Calculated properties

* SSeSn, 2D sheet: DFT (PBEsol) (remark: doubtful) ionization potential (IP) 6.29 eV
* AlN (Fm-3m), -3% biaxial strain in the (001) plane: DFT (PBE) min. optical phonon freq. at Γ (imag. as negative) 307.5 cm^-1
* TaTi (Pm-3m, No. 221): DFT (PBE) (remark: doubtful: it includes the strain energy of another functional's geometry) E − E(P3m1) -34.01 meV/atom
* Ir2NbO8Ti (Imm2, No. 44): MACE-MPA-0 (machine-learned potential) (remark: without LO-TO splitting) highest phonon wavenumber at q = 0 (without LO–TO splitting) 709 cm^-1